[r2SCAN+U] T′-phase La₂CuO₄: ΔE_f = -2.95 eV atom⁻¹
[DFT (r2SCAN)] LaHf2N3 (P-3m1): ΔE_f = -1.85 eV atom⁻¹
[r2SCAN+rVV10] monoclinic Y₂Th₄SnSe₁₂ (C2/m): ΔE_f = -1.80 eV atom⁻¹
[r2SCAN+rVV10] TlSc2InTe4 (R-3m): ΔE_f = -1.03 eV atom⁻¹
[r2SCAN+rVV10] orthorhombic Ag₂Al₂HTe₄ (I222), NM calculation: ΔE_f = -0.20 eV atom⁻¹
[DFT (r2SCAN)] cubic Fe₂VAl (F4̄3m): ΔE_f = -0.13 eV atom⁻¹
[r2SCAN+D4] trigonal Ta₂Sb₃S₄ (P3̄m1): ΔE_f = -0.69 eV atom⁻¹
[DFT (r2SCAN)] rhombohedral Ni₂AuSn₄ (R3̄m): ΔE_f = -0.18 eV atom⁻¹